Calculated properties

Crystal; Space group; System; experiment; Method; Wave-like tunneling fraction of κ_L at 300 K from the Boltzmann transport equation with a machine learning potential [%]; Relative contribution of four-phonon processes to the scattering of heat-carrying modes at 300 K, from the Boltzmann transport equation with a machine-learned potential [%]; Phonon mean free path at 50% cumulative lattice thermal conductivity at 300 K (BTE, machine-learning potential) [nm]; a-axis lattice thermal conductivity at 300 K (BTE, machine-learned potential) [W/(m K)]; Lattice contribution to the thermal conductivity along b at 300 K (Boltzmann transport, ML interatomic potential) [W/(m K)]; c-axis κ_lat at 300 K from Boltzmann transport with a machine-learned force field [W/(m K)]
ZnSe; F4̄3m; temperature: 300, grain: 20; thermal conductivity = 0.19 W/(cm K) (300 K, lattice part), thermal conductivity = 18 W/(m K) (polycrystal, CVD); Boltzmann equation in PET-MAD, on a structure that the potential relaxed and DFT didn't; 0.96; 15.8; 139.7; 21.61; 21.61; 21.61
CuPdO₂; Pmmm; temperature: 300; -; Boltzmann equation in PET-OMat, on a structure that the potential relaxed and DFT didn't; 0.31; 8.6; 71.1; 28.69; 48.00; 30.31
NaGaBiSb₃; Pnma; temperature: 300; -; Boltzmann equation in PET-MAD, on a structure that the potential relaxed and DFT didn't; 8.29; 12.3; 10.9; 0.48; 1.76; 0.48
ZrSnO₄; Pmmm; temperature: 300; -; Boltzmann equation in PET-MAD, on a structure that the potential relaxed and DFT didn't; 2.00; 4.0; 39.7; 18.78; 18.76; 31.79
CuTa₂O₆; Pmmm; temperature: 300; -; Boltzmann equation in PET-MAD, on a structure that the potential relaxed and DFT didn't; 7.01; 6.8; 26.4; 10.56; 9.37; 9.04
RaCd₂Sb₂; Pnma; temperature: 300; -; Boltzmann equation in PET-MAD, on a structure that the potential relaxed and DFT didn't; 16.04; 13.7; 13.4; 0.54; 0.84; 0.53
BeWOF4; P4/n; temperature: 300; -; Boltzmann equation in PET-OMat, on a structure that the potential relaxed and DFT didn't; 9.00; 21.6; 13.4; 3.79; 3.79; 5.58
TlTaSe3; Pnma; temperature: 300; -; Boltzmann equation in PET-MAD, on a structure that the potential relaxed and DFT didn't; 22.92; 16.5; 2.6; 0.24; 1.28; 0.25
V2O5; Pnma; temperature: 300; V2O5 (Pmmn): thermal conductivity = 4.4 W/(m K) (298 K); Boltzmann equation in PET-MAD, on a structure that the potential relaxed and DFT didn't; 9.00; 14.0; 8.8; 2.53; 8.05; 1.06
ZnBe₄Te₅; I4̄m2; temperature: 300; -; Boltzmann equation in PET-MAD, on a structure that the potential relaxed and DFT didn't; 0.52; 8.9; 125.4; 31.93; 31.93; 17.59
FeF₂; P4₂/mnm; temperature: 300, grain: 50; -; Boltzmann equation in PET-OMat, on a structure that the potential relaxed and DFT didn't; 3.13; 9.1; 15.1; 8.16; 8.16; 11.08
BeGeN2; Pmc21; temperature: 300, grain: 20; -; Boltzmann equation in PET-MAD, on a structure that the potential relaxed and DFT didn't; 0.10; 1.4; 181.6; 130.79; 64.82; 62.92
ordered LiHf₀.₅Ti₀.₅IrGe₀.₅Si₀.₅; R3m; temperature: 300; -; Boltzmann equation in PET-OMat, on a structure that the potential relaxed and DFT didn't; 1.70; 4.8; 55.0; 9.51; 9.51; 7.50
Mg3SeS2; Imm2; temperature: 300; -; Boltzmann equation in PET-MAD, on a structure that the potential relaxed and DFT didn't; 0.62; 8.3; 80.5; 22.19; 15.10; 15.69
La₂ThO₄S; R3̄m; temperature: 300; -; Boltzmann equation in PET-MAD, on a structure that the potential relaxed and DFT didn't; 3.16; 4.0; 25.5; 7.68; 7.68; 3.94
PdSeS; Pca2₁; temperature: 300; -; Boltzmann equation in PET-MAD, on a structure that the potential relaxed and DFT didn't; 3.63; 12.1; 36.9; 0.41; 8.76; 9.99